Calculated properties

[PBE] AgAl4Ni2Ru in R-3m, No. 166: density of states within about 0.2 eV of the Fermi level = 0.303 states/eV per atom
[r²SCAN] AgIn2Sr in P4/mmm, No. 123: density of states within about 0.2 eV of the Fermi level = 0.333 states/eV per atom, mean Fermi velocity = 7.571 10⁵ m/s
[PBEsol] CrNbTe4 in Cmmm: density of states within about 0.2 eV of the Fermi level = 0.685 states/eV per atom, spin polarisation near the Fermi level = 20.12 %
[LDA] MoCrC2 in P-3m1: density of states within about 0.2 eV of the Fermi level = 0.434 states/eV per atom, mean Fermi velocity = 3.090 10⁵ m/s
[PBEsol] Ag2PdSn in Pm, -0.5% biaxial strain in the (100) plane: density of states within about 0.2 eV of the Fermi level = 0.358 states/eV per atom, energy relative to the unstrained cell = 0.372 meV/atom, mean in-plane stress, positive in tension = -0.813 GPa
[GFN1-xTB (tight binding)] NbMoS4 in P-6m2, +4.5% biaxial strain in the (0001) plane, other dimensions held: density of states within about 0.2 eV of the Fermi level = 0.799 states/eV per atom, energy relative to the unstrained cell = 34.49 meV/atom, mean in-plane stress, positive in tension = 6.523 GPa
[PBE+rVV10L] La2ScTa in Pmm2, No. 25: density of states within about 0.2 eV of the Fermi level = 1.248 states/eV per atom, mean Fermi velocity = 2.523 10⁵ m/s
[r²SCAN] Ba2NbO6Ti in P4/mmm, No. 123, in the unit cell of Sr2TiNbO6: density of states within about 0.2 eV of the Fermi level = 0.194 states/eV per atom
[r²SCAN+rVV10] Co3RuSi4 in R3, No. 146, +2% (0001) biaxial strain, out-of-plane dimension fixed: density of states within about 0.2 eV of the Fermi level = 0.448 states/eV per atom, spin polarisation near the Fermi level = -36.27 %, largest spin moment on one atom = 0.828 μB
[PBEsol] HfV3N4 in Cmmm: density of states within about 0.2 eV of the Fermi level = 0.702 states/eV per atom, spin polarisation near the Fermi level = 30.21 %, largest spin moment on one atom = 0.669 μB
[optB88-vdW] AsAuClTl in P3m1, No. 156: density of states within about 0.2 eV of the Fermi level = 0.556 states/eV per atom
[r²SCAN] Se2Te2VW in P-6m2, No. 187, in the unit cell of WMoSe2Te2: density of states within about 0.2 eV of the Fermi level = 0.246 states/eV per atom, spin polarisation near the Fermi level = 35.72 %, largest spin moment on one atom = 1.198 μB
[r²SCAN] C2Ge2NbZr3 in Cmm2, No. 35: density of states within about 0.2 eV of the Fermi level = 0.482 states/eV per atom
[rev-vdW-DF2] Ge2InScTe5 in P3m1, No. 156: density of states within about 0.2 eV of the Fermi level = 0.428 states/eV per atom
[PBEsol] MoW in Cmmm, No. 65: density of states within about 0.2 eV of the Fermi level = 0.543 states/eV per atom, mean Fermi velocity = 7.722 10⁵ m/s
[PW91] AgCdHf2 in P4mm, No. 99, under biaxial strain of -1.5% in the (001) plane: density of states within about 0.2 eV of the Fermi level = 0.449 states/eV per atom, mean Fermi velocity = 4.918 10⁵ m/s, energy relative to the unstrained cell = 2.552 meV/atom, mean in-plane stress, positive in tension = -1.423 GPa